First-principles data

| compound | space group | functional | ΔE_f [eV per atom] |
|---|---|---|---|
| Na₂CdSe₂ | #9 | r2SCAN+rVV10 | -1.04 |
| Li2MnN | P6/mmm | r2SCAN meta-GGA | -0.51 |
| WFe3B2 | P6/mmm | DFT (PBE) | -0.18 |
| MgAlSiN3 | P21 | r2SCAN meta-GGA | -1.46 |